Computed values

At the DFT (r2SCAN) level, RuO2 (P42/mnm) shows a ρ of 7.02 g cm⁻³ and a DOS at EF of 0.37 per eV per atom. In the lab, RuO2 (P42/mnm) shows a density of 6970 kg/m³, or 6.97 g/cm³ (tetragonal, 298 K).
At the DFT (r2SCAN) level, Ni16Sc6Si7 G-phase (remark: the magnetic order is undecided) shows a magnetization M of 0.0 Bohr magnetons per atom.
At the DFT (r2SCAN) level, CeLaO2 (C2/m) (remark: the magnetic order is undecided) shows a magnetization M of 0.5 Bohr magnetons per atom.
At the DFT (r2SCAN) level, Y4CaN4 (P2_1/m) shows a ρ of 4.96 g cm⁻³, a ΔE vs. competing phases of 82 meV atom⁻¹ and a cohesion energy of 5.85 eV/atom.
At the DFT (r2SCAN) level, Ta2Cs3As4O12Cl (R-3) shows a ρ of 4.85 g cm⁻³ and a cohesion energy of 5.00 eV/atom.
According to r2SCAN+rVV10, RuMg15S16 (Im-3m) has a G of 59 GPa and an elastic modulus of 143 GPa.
At the Boltzmann equation in PET-MAD, on a structure that the potential relaxed and DFT didn't level, Zn6Cu12Ge5TeSe24 (C2) (temperature: 300) shows an average κL at 300 K (MLIP, BTE) of 1.84 W m⁻¹ K⁻¹, a MLIP-BTE lattice thermal conductivity κL in the best-conducting direction at 300 K of 2.01 W m⁻¹ K⁻¹, a min. principal κL (300 K, BTE, MLIP) of 1.59 W m⁻¹ K⁻¹, a MLIP-based Boltzmann-transport lattice thermal conductivity anisotropy (highest/lowest direction) at 300 K of 1.26, an average isotopically pure lattice thermal conductivity at 300 K (BTE, machine-learning potential) of 1.86 W m⁻¹ K⁻¹ and a MLIP-BTE average phonon linewidth normalized by frequency at 300 K of 2.90 %.
At the DFT (r2SCAN) level, TcMo16Zn7O56 (P1) (remark: the magnetic order is undecided) shows a largest site-resolved magnetic moment of 1.81 Bohr magnetons, a μ_0M_s of 0.02 T and a lowest energy among non-FM spin configurations, referenced to FM of 0.0 meV per magnetic atom.